| formula | symmetry | functional | E_form [eV/atom] |
|---|---|---|---|
| YSbSe | I4/mmm, no. 139 | r2SCAN+rVV10 | -1.54 |
| MoMnP | Pnma | r2SCAN meta-GGA | -0.50 |
| Ba2BiScO6 | Fm-3m, no. 225 | r2SCAN meta-GGA | -2.68 |
| ThRuGe2 | Cmcm | r2SCAN meta-GGA | -0.70 |
| ScGa3N4 | Pmn21 | r2SCAN meta-GGA | -0.92 |
| RhPdCuSn | I-4m2, no. 119 | r2SCAN meta-GGA | -0.38 |
| KBiF4 | I41/amd, no. 141 | r2SCAN meta-GGA | -2.77 |
| B1 YSe | - | r2SCAN+rVV10 | -2.04 |
| Heusler Pd2MnGe | - | r2SCAN meta-GGA | -0.42 |
| Ta7Mo2In | Cmcm, no. 63 | r2SCAN+rVV10 | -0.05 |
| Tl3TaSe4 | I-43m, no. 217 | r2SCAN+rVV10 | -0.68 |
| Be2Ga2S5 | P-4, no. 81 | r2SCAN+rVV10 | -0.97 |